Computed values

| crystal | symmetry | case | theory | result |
|---|---|---|---|---|
| LaSi2NbO8 | I-4m2, tetragonal | - | r2SCAN | K_0 188 GPa |
| Sb2Se2Te | R-3m, rhombohedral | uniaxial strain ε = -1% along [0001] | rev-vdW-DF2 | energy difference ΔE with respect to the unstrained lattice 0.323 meV/atom; axial stress under uniaxial loading (tensile positive) -0.330 GPa |